DFT results

HSE06+TS run on Pb3Bi2Se6 (R-3m), scheme: MBD-FI, parts: layers finished: exfoliation energy from HSE06 with the Tkatchenko–Scheffler correction = 15.4 meV/Å²
HSE06+TS run on PdTeCl2 (P-1), scheme: MBD-FI, parts: layers finished: exfoliation energy from HSE06 with the Tkatchenko–Scheffler correction = 11.0 meV/Å²
HSE06+TS (on r2SCAN+D4's structures) run on α-GaGeTe, scheme: MBD-FI, parts: layers finished: exfoliation energy from HSE06 with the Tkatchenko–Scheffler correction = 19.5 meV/Å²
HSE06+TS run on Nb3Se2 (I4/mmm), scheme: MBD-FI, parts: layers finished: exfoliation energy from HSE06 with the Tkatchenko–Scheffler correction = 72.7 meV/Å²